compound	space group	case	theory	remark	substitution energy E_sub [eV]
AuCu3	Pmmm, #47	point defect Pd_Au, 1 of 8 replaced	DFT-HSE06	-	-0.47
Ti3GaC	C2/m, #12	point defect Ta_Ti (next to 1 C), 1 of 18 replaced	DFT-r2SCAN	-	0.30
MgSc3Ru2	P4/mmm, #123	point defect Ni_Ru, 1 of 8 replaced	AM05	doubtful: it includes the strain energy of another functional's geometry	0.08
scandium(III) sulfide (Sc2S3)	Fddd, #70	point defect Sn_Sc (site 2 of 2), 1 of 16 replaced	DFT-r2SCAN	-	5.05
BaPt2Ga2	I4/mmm, #139	point defect Sr_Ba, 1 of 5 replaced	DFT-r2SCAN	-	-0.18
In4AlAsSb4	Imm2, #44	point defect Sn_Sb (site 2 of 4), 1 of 12 replaced	SOGGA11	doubtful: it includes the strain energy of another functional's geometry	0.56
gold(I) iodide (AuI)	Fddd, #70	point defect Br_I, 1 of 16 replaced	DFT-HSE06	doubtful: it includes the strain energy of another functional's geometry	-0.06
alpha2-trititanium aluminide	-	point defect Rh_Ti, 1 of 18 replaced	DFT-PBEsol	-	-0.58